1. LuInN2 in I41/amd: r²SCAN formation energy -1.01 eV per atom